Formula  Space group  System  Method  Remark  Result
Cd3Zn2Te5  Cm  -  PET-MAD-S 1.6 (machine-learned potential)  -  GH 16.45 GPa; E_VRH 43.55 GPa; maximum phonon frequency at Γ (simulation cell) 175.2 1/cm; Poisson's ratio (Hill) 0.324; speed of sound (longitudinal, polycrystalline) 3.335 km s⁻¹; polycrystalline shear wave velocity 1.702 km s⁻¹
tetragonal intermetallic MnPd₃Al₄  P4/mmm, no. 123  (110) face, film thickness 4.2 Å  DFT-PBEsol  -  electron work function 4.8 eV
NiF₃ (nickel trifluoride)  -  (112̄0) surface slab, around 10 Å in thickness  DFT-HSE06  -  electron affinity (EA) 8.8 eV
ScNbFeGe2  C2/m  -  DFT-HSE06  -  theoretical band-gap energy 0.0 eV
tetragonal intermetallic HfTa₄Ir₅  P4/mmm, no. 123  -  DFT-r2SCAN  -  cell parameter a 2.900 angstrom; unit cell dimension c 19.11 angstrom; density ρ 19.25 g cm⁻³; nearest-neighbor distance averaged over all atoms 2.794 angstrom; shortest interatomic distance 2.777 angstrom
monoclinic Ga₃InN₃As  Cm, no. 8  (010) face, film thickness 8.7 Å  r2SCAN+D4  -  IP 5.0 eV
Mn4GeS8  F-43m  (001) surface, 4.6 Å film  DFT-r2SCAN  -  electron work function 5.4 eV
tetragonal neptunium selenide (Np₂Se₅)  P4₂/nmc, no. 137  (001) face, film thickness 5.2 Å  DFT-r2SCAN  doubtful  electron work function 4.7 eV
hexagonal perovskite Ta₄Ba₅O₁₅  -  yttrium substituting for barium (site 1 of 3), substituted fraction x = 1/5  BLYP  doubtful  net spin magnetization integrated over the cell 0.220 Bohr magnetons; largest single-site spin moment (m_max) 0.073 Bohr magnetons
GdScO3  P21/m  -  DFT-PBEsol  -  bulk elastic modulus 81 GPa
ramsdellite-type titanium dioxide  -  phosphorus substituting for oxygen (site 1 of 2), substituted fraction x = 1/16  DFT (LDA)  doubtful: the moment doesn't fit the electron count, so bands are partly filled on this k-mesh  net spin magnetization integrated over the cell 0.875 Bohr magnetons; largest single-site spin moment (m_max) 0.637 Bohr magnetons
Li6UO6  R-3m  (10-11) surface, 15.5 Å film  rVV10+SOC  -  IP 4.5 eV
Ta5Ru3  P4/mmm  Nb substituting for Ta (site 3 of 3), 1 in 20  DFT-HSE06  doubtful: the cells may differ in a second way, such as a distortion that only some of them made, so their differences needn't come from the stated change  substitution energy 0.0 eV
rock-salt strontium sulfide  -  (001) face, film thickness 14.9 Å  AM05  doubtful: it includes the strain energy of another functional's geometry  surface energy 0.4 J m-2
trigonal titanium tantalum gallium carbide (Ti₃TaGa₂C₂)  P3m1, no. 156  -  PET-OMat-S (machine-learned potential)  -  bulk elastic modulus 143 GPa
MgTi3C  Pm-3m  neutral Mg-on-Ti antisite, 40-atom cell, from the pure elements  DFT (LDA)  doubtful: it includes the strain energy of another functional's geometry  formation energy E_f 1.5 eV